Computed values

Q: What does r2SCAN give for a neutral fluorine vacancy defect (Vac_F) in PtNaRbF6 (P312, #149) (27 atoms/cell)?
A: The largest shift of a host atom is 0.494 Å.

Q: What does r2SCAN give for a neutral interstitial carbon atom (C_i) in AlZnCu6 (P-6m2, #187) (24 atoms/cell)?
A: The largest shift of a host atom is 0.119 Å.

Task: estimate the r2SCAN result for neutral interstitial oxygen (O_i) in Pd6AgYO8 (Pm-3, #200) (32 atoms/cell).
Answer: largest shift of a host atom 0.354 Å

Task: estimate the r2SCAN+D3(BJ) result for a neutral interstitial hydrogen atom (H_i) in Ti4HfSe8Te2 (P-3m1, #164) (45 atoms/cell).
Answer: largest shift of a host atom 0.241 Å

Q: What does r2SCAN give for a neutral K interstitial in K2IrBr6 (Fm-3m) (36-atom cell)?
A: The largest shift of a host atom is 1.460 Å.

Task: estimate the r2SCAN result for a neutral interstitial hydrogen atom (H_i) in AlPtIr2Mo12 (Pmm2, #25) (32 atoms/cell).
Answer: largest shift of a host atom 0.136 Å

Q: What does PBEsol give for neutral interstitial cadmium (Cd_i) in Cd5B3O9Cl (Cm, #8) (36 atoms/cell)?
A: The largest shift of a host atom is 1.068 Å.

Q: What does r2SCAN give for neutral interstitial oxygen (O_i) in IrLaSbO6 (P312, #149) (27 atoms/cell)?
A: The largest shift of a host atom is 0.687 Å.

Task: estimate the r2SCAN+rVV10 result for a neutral interstitial hydrogen atom (H_i) in Mo2WSe2Te4 (P-6m2, #187) (36 atoms/cell).
Answer: largest shift of a host atom 0.096 Å

Task: estimate the r2SCAN result for neutral interstitial sulfur (S_i) in Rh3S8 (R-3, #148) (33 atoms/cell).
Answer: largest shift of a host atom 0.246 Å

Q: What does r2SCAN give for a neutral calcium-on-platinum antisite defect (Ca_Pt) (site 3 of 4) in Pt7HfCa2P3 (I-4m2, #119) (26 atoms/cell)?
A: The largest shift of a host atom is 0.209 Å.

Q: What does r2SCAN give for a neutral interstitial oxygen atom (O_i) in Ge2C (I4_1/amd, #141) (30 atoms/cell)?
A: The largest shift of a host atom is 0.788 Å.

Q: What does r2SCAN give for a neutral magnesium vacancy defect (Vac_Mg) (site 1 of 3) in AlAg6Mg5 (C2/m, #12) (24 atoms/cell)?
A: The largest shift of a host atom is 0.312 Å.

Q: What does r2SCAN give for a neutral interstitial boron atom (B_i) in Ti5Si3 (I4/mcm, #140) (32 atoms/cell)?
A: The largest shift of a host atom is 0.342 Å.

Q: What does r2SCAN give for a neutral interstitial oxygen atom (O_i) in PtNb (P4/mmm, #123) (32 atoms/cell)?
A: The largest shift of a host atom is 0.220 Å.

Q: What does r2SCAN give for a neutral Y interstitial in Y2Zn4GaAl3 (P-4m2) (30-atom cell)?
A: The largest shift of a host atom is 1.217 Å.